Crystal	Symmetry	Functional	Calculated excess of the smallest direct bandgap over the fundamental bandgap at the DD-RSH-CAM level [eV]
LiSrVO4	I-4	DD-RSH-CAM with spin-orbit coupling	0.00
α-NaAlO2	R-3m	DD-RSH-CAM	0.00
K4Te3S3	P1, triclinic	DD-RSH-CAM with spin-orbit coupling	0.16
CaBeO2	I-42d, tetragonal	DD-RSH-CAM	0.00
CuBSeS	I212121	DD-RSH-CAM with spin-orbit coupling	0.01
Zn2HfTiN4	Pc, monoclinic	DD-RSH-CAM with spin-orbit coupling	0.09
Cs2TeSe2	Cmc21	DD-RSH-CAM with spin-orbit coupling	0.03
Mg3ZnS4	P-43m, cubic	DD-RSH-CAM with spin-orbit coupling	0.00